First-principles data

Within r2SCAN+rVV10, Ac3AuSiS7 (P63) is found to have an electron occupation of the 3p subshell per sulfur atom of 4.6 and a normalized first moment of the occupied S 3p projected density of states about the VBM of -2.40 eV. Within r2SCAN+rVV10, C5H6O3 (P21/c) is found to have an electron occupation of the 2p subshell per carbon atom of 2.5, a normalized first moment of the occupied C 2p projected density of states about the VBM of -4.76 eV, an electron occupation of the 1s subshell per hydrogen atom of 0.7, a normalized first moment of the occupied H 1s projected density of states about the VBM of -5.81 eV, an electron occupation of the 2p subshell per oxygen atom of 4.6 and a normalized first moment of the occupied O 2p projected density of states about the VBM of -3.83 eV. Hf4BTe5 (C2/m) was studied in r2SCAN+rVV10, where its electron occupation of the 5p subshell per tellurium atom equals 4.3 and its Te 5p-band center vs. EF (occupied states) equals -2.77 eV. Tl3CeU2Se6 (C2/m) was studied in r2SCAN+rVV10, where its electron occupation of the 6s subshell per thallium atom equals 1.9, its normalized first moment of the occupied Tl 6s projected density of states about the VBM equals -5.62 eV, its electron occupation of the 6p subshell per thallium atom equals 0.9, its electron occupation of the 5d subshell per cerium atom equals 1.8, its electron occupation of the 4f subshell per cerium atom equals 1.2 and its normalized first moment of the occupied Ce 4f projected density of states about the VBM equals -0.50 eV. La6N5 (C2/m) was studied in r2SCAN, where its electron occupation of the 5d subshell per lanthanum atom equals 1.6, its La 5d-band center vs. EF (occupied states) equals -2.42 eV, its electron occupation of the 4f subshell per lanthanum atom equals 0.2, its La 4f-band center vs. EF (occupied states) equals -2.35 eV, its electron occupation of the 2p subshell per nitrogen atom equals 3.9 and its N 2p-band center vs. EF (occupied states) equals -2.68 eV. Cu3Mn2F12·12H2O (P-1) was studied in r2SCAN+U, where its electron occupation of the 3d subshell per copper atom equals 9.2, its normalized first moment of the occupied Cu 3d projected density of states about the VBM equals -3.49 eV, its electron occupation of the 3d subshell per manganese atom equals 4.8, its normalized first moment of the occupied Mn 3d projected density of states about the VBM equals -3.62 eV, its electron occupation of the 2p subshell per oxygen atom equals 5.0 and its normalized first moment of the occupied O 2p projected density of states about the VBM equals -4.84 eV. Li9Al4 (C2/m) was studied in r2SCAN, where its electron occupation of the 3p subshell per aluminum atom equals 2.9 and its Al 3p-band center vs. EF (occupied states) equals -1.84 eV. Within r2SCAN+rVV10, Gd2O2BrCl (P4mm) is found to have an electron occupation of the 4p subshell per bromine atom of 5.4, a normalized first moment of the occupied Br 4p projected density of states about the VBM of -1.57 eV, an electron occupation of the 3p subshell per chlorine atom of 5.5 and a normalized first moment of the occupied Cl 3p projected density of states about the VBM of -1.96 eV. Within r2SCAN, K3Sc3HfS8 (R-3m) is found to have an electron occupation of the 3p subshell per potassium atom of 6.0, a normalized first moment of the occupied K 3p projected density of states about the VBM of -13.27 eV, an electron occupation of the 3d subshell per scandium atom of 1.6, an electron occupation of the 5d subshell per hafnium atom of 2.5, an electron occupation of the 3p subshell per sulfur atom of 4.9 and a normalized first moment of the occupied S 3p projected density of states about the VBM of -1.97 eV. Within r2SCAN, LaIr4Si2 (P42/mnm) is found to have an electron occupation of the 5d subshell per lanthanum atom of 2.3, a La 5d-band center vs. EF (occupied states) of -3.46 eV, an electron occupation of the 4f subshell per lanthanum atom of 0.2, a La 4f-band center vs. EF (occupied states) of -2.17 eV, an electron occupation of the 5d subshell per iridium atom of 8.0 and an Ir 5d-band center vs. EF (occupied states) of -3.46 eV. ZnHPO4·H2O (P-1) was studied in r2SCAN+rVV10, where its electron occupation of the 3d subshell per zinc atom equals 10, its normalized first moment of the occupied Zn 3d projected density of states about the VBM equals -3.73 eV, its electron occupation of the 1s subshell per hydrogen atom equals 0.4, its normalized first moment of the occupied H 1s projected density of states about the VBM equals -7.43 eV, its electron occupation of the 3p subshell per phosphorus atom equals 1.1 and its normalized first moment of the occupied P 3p projected density of states about the VBM equals -5.35 eV. NaCrPuO6 (C2/c) was studied in r2SCAN+U, where its electron occupation of the 2p subshell per oxygen atom equals 4.5 and its normalized first moment of the occupied O 2p projected density of states about the VBM equals -3.23 eV.